Calculated properties

Calculations on HfTiS4 (P-3m1) (-1% biaxial strain in the (0001) plane) with DFT (LDA) yield a volume of 18.7 Å³/atom.